First-principles data

The band of the rock of CH3 bonded to C (the 3rd highest in wavenumber of 4 such; 2 modes per cell) at the reacting site after the step ZnEt2 → ZnEt* + Et* on bare Ru(0001) (1.0 nm² cell) was studied in r2SCAN+rVV10 (remark: the product may have lower forms), where its relative weight of the specified vibration in the band equals 67 %.

Within r2SCAN+rVV10, the band of the rock of CH3 bonded to Mo and Si (the 2nd highest in wavenumber of 3 such; 2 modes per cell) at the reacting site before the step Cl* + SiMe3* → SiMe3Cl (earlier: SiMe3Cl dissociates at its bond to Cl) on clean (110) surface of molybdenum (A_cell = 1.1 nm²) is found to have a relative weight of the specified vibration in the band of 76 %.

The band of the bend of OH bonded to two Al (mixed with the bend of OH bonded to two Al and Ti; the 2nd highest in wavenumber of 3 such; one mode per cell) at the reacting site after the step O-SiMe3* + TiCl4 → O-TiCl3* + SiMe3Cl (earlier: SiMe3(NMe2) binds at O-H and loses NMe2 as HNMe2) on hydroxylated α-Al₂O₃(0001) surface with 15.3 bridging OH groups per nm² (A_cell = 1.4 nm²) was studied in r2SCAN+rVV10 (remark: the product may have lower forms; less sure, as it couples to atoms that were held), where its relative weight of the specified vibration in the band equals 57 %.

The band of the bend of OH bonded to two Hf (mixed with the antisymmetric Hf-O stretch of O bonded to three Hf; the 4th highest in wavenumber of 4 such; one mode per cell) at the reacting site after the step O-H* + O-HfCl3* → (O)2HfCl2* + HCl (earlier: HfCl4 binds at O-H and loses Cl as HCl; one surface proton had also moved) on hydroxyl-covered monoclinic HfO₂(001) with 7.6 bridged OH groups per nm² (A_cell = 1.1 nm²) was studied in r2SCAN+rVV10 (remark: the product may have lower forms), where its relative weight of the specified vibration in the band equals 61 %.

Within r2SCAN+rVV10, the band of the bend of OH bonded to Si (mixed with the Si-O stretch of OH bonded to Si; one mode per cell) at the reacting site before the step O-MoCl4* + N2H4 → O-MoCl3(NHNH2)* + HCl (earlier: MoCl5 binds at O-H and loses Cl as HCl) on α-cristobalite SiO₂(101) surface with 4.9 single silanol groups per nm² (A_cell = 1.6 nm²) is found to have a relative weight of the specified vibration in the band of 49 %.

The band of the antisymmetric deformation of CH3 bonded to Si (mixed with the antisymmetric deformation of CH3 bonded to N; 7 modes per cell) at the reacting site after the step SiMe3(NMe2) → SiMe3* + NMe2* on clean InP(110) slab (A_cell = 1.5 nm²) was studied in r2SCAN+rVV10 (remark: the product may have lower forms), where its relative weight of the specified vibration in the band equals 80 %.

The band of the rock of CH2 bonded to C and Rh (one mode per cell) at the reacting site after the step ZnEt2 → ZnEt* + Et* on clean (111) surface of rhodium (A_cell = 1.0 nm²) was studied in r2SCAN+rVV10 (remark: the product may have lower forms), where its relative weight of the specified vibration in the band equals 62 %.